Simulation summary

| crystal | theory | remark | result |
|---|---|---|---|
| grain-boundary diffusion of Co along the (11-22)[1-100] symmetric tilt boundary of hcp Ru | RPBE | the same calculation in r2SCAN missed its lab check | sum of migration energy along [1-100] and any defect formation energy 3.95 eV; sum of migration energy along [11-2-3] and any defect formation energy 3.32 eV; minimum activation energy over directions, referenced to bulk diffusion -1.26 eV; activation enthalpy of s·δ·Dgb relative to volume diffusion, lowest-energy direction -1.36 eV |
| Zn diffusion along the Σ9 (114)[1-10] symmetric tilt grain boundary in bcc Mo | DFT-PBEsol | the same calculation in r2SCAN missed its lab check | sum of migration energy along [1-10] and any defect formation energy 2.04 eV; sum of migration energy along [22-1] and any defect formation energy 2.94 eV; minimum activation energy over directions, referenced to bulk diffusion -2.14 eV; activation enthalpy of s·δ·Dgb relative to volume diffusion, lowest-energy direction -2.80 eV |
| diffusion of Li along the fcc Rh Σ5 (210)[001] symmetric tilt GB | DFT (r2SCAN) | this method missed its lab check | sum of migration energy along [001] and any defect formation energy 1.37 eV; sum of migration energy along [1-20] and any defect formation energy 1.81 eV; minimum activation energy over directions, referenced to bulk diffusion -2.10 eV; activation enthalpy of s·δ·Dgb relative to volume diffusion, lowest-energy direction -2.31 eV |
| Cl diffusion along the Σ27 (115)[1-10] symmetric tilt grain boundary in fcc Cu | RPBE | the same calculation in r2SCAN missed its lab check | sum of migration energy along [1-10] and any defect formation energy 0.89 eV; sum of migration energy along [55-2] and any defect formation energy 1.15 eV; minimum activation energy over directions, referenced to bulk diffusion -0.36 eV; activation enthalpy of s·δ·Dgb relative to volume diffusion, lowest-energy direction -0.81 eV |
| Mo diffusion in bulk Ir | DFT (r2SCAN) | this method missed its lab check | Ea (diffusion, incl. any defect formation) 4.63 eV |